Simulation summary

According to HSE06, luzonite-type In3GaAs4 (space group P-43m) (remark: doubtful: it includes the strain energy of another functional's geometry) has a formation energy of -0.37 eV per atom.

At the r2SCAN level, W₅Ta₃ (space group I4̄m2) shows a formation energy of -0.09 eV per atom.

At the PBEsol level, AlIn₂ScN₄ (space group C2/m) shows a formation energy of -0.66 eV per atom.

According to r2SCAN+SOC, Zn₄YCa (space group Immm) has a formation energy of -0.37 eV per atom.

At the LDA level, Ga₂Al₂YN₅ (space group R3m) shows a formation energy of -1.22 eV per atom.

According to r2SCAN, ZnLiCsS₂ (space group I4̄m2) has a formation energy of -1.36 eV per atom.

At the HSE06 level, AgCaAs (space group I4/mmm) shows a formation energy of -0.69 eV per atom.

At the LDA level, W₂CdBaO₈ (space group I4̄m2) (remark: doubtful: it includes the strain energy of another functional's geometry) shows a formation energy of -2.39 eV per atom.

According to PET-OMat-S+D3(BJ) (machine-learned potential), Zn₄Hg₃CdSe₈ (space group P3m1) has a formation energy of -0.42 eV per atom.

According to PET-OMAD-S (machine-learned potential), AuPdCuLa (space group Pmmm) has a formation energy of -0.31 eV per atom.

At the PET-OMAD-S (machine-learned potential) level, ScCsSe₂ (space group P3̄m1) shows a formation energy of -1.58 eV per atom.

At the PET-OMAD-S (machine-learned potential) level, Cu₂RhMg (space group I4̄m2) shows a formation energy of -0.14 eV per atom.

At the PET-OMat-S (machine-learned potential) level, Co₂Ta₈SiGe (space group P422) shows a formation energy of -0.34 eV per atom.

At the RPA@PBEsol level, Cu₂TaMg (space group P4/mmm) (remark: doubtful: it includes the strain energy of another functional's geometry) shows a formation energy of 0.03 eV per atom.

According to HSE06, Ru₃Ta₂Hf (space group P4/mmm) (remark: doubtful: it includes the strain energy of another functional's geometry) has a formation energy of -0.62 eV per atom.

At the SevenNet-0 (machine-learned potential) level, Cd₂Pb₄Se₅S (space group C2/m) shows a formation energy of -0.54 eV per atom.

According to HSE06, NiZrTi₂ (space group P4/mmm) has a formation energy of -0.10 eV per atom.

At the PBEsol level, ZnHgCd₂S₄ (space group R3m) shows a formation energy of -0.55 eV per atom.

At the LDA level, AlZr₄Ge (space group I422) (remark: doubtful: it includes the strain energy of another functional's geometry) shows a formation energy of -0.57 eV per atom.

At the PET-OMAD-S (machine-learned potential) level, GaCsH₄ (space group F4̄3m) shows a formation energy of -0.22 eV per atom.

At the r2SCAN level, In₃PBi₂ (space group P3m1) shows a formation energy of -0.10 eV per atom.

According to PET-OMat-S (machine-learned potential), RhPSe (space group P213) has a formation energy of -0.66 eV per atom.

At the rSCAN level, MgPdPtZr (space group F4̄3m) shows a formation energy of -0.90 eV per atom.

At the OFR2 level, Mg2CdZn2Se5 (space group I-4m2) shows a formation energy of -0.95 eV per atom.